Simulation summary

| crystal | symmetry | case | theory | remark | electron affinity [eV] |
|---|---|---|---|---|---|
| SnGeSSe3 | Cm | sheet, 1 layer | r2SCAN+D3(BJ) | doubtful | 5.52 |